Tetrakis(dimethylamido)hafnium adsorbed on a full inhibitor layer of trimethoxy(propyl)silane (bound by Si(nPr)(OMe)3 → SiC5H13O2* + CH2O* + ½ H2; 2.0 per nm²), less one molecule per cell, on clean (110) facet of W (lateral cell area: 1.48 nm²) was studied in r2SCAN+rVV10 (remark: not checked against measurements; the reference layer relaxed to a lower form), where its molecular adsorption energy (negative if bound) equals -1.97 eV.